Calculated properties

Calculations on OsLa₃SbSiO₂Br [P4/nmm] with r²SCAN+rVV10 yield a shear elastic modulus of 36 GPa and an E-modulus of 93 GPa.

Calculations on Sc₂WO₆ (scandium tungsten oxide) [Pbcn] with DFT-HSE06 yield a calculated bandgap of 4.4 eV.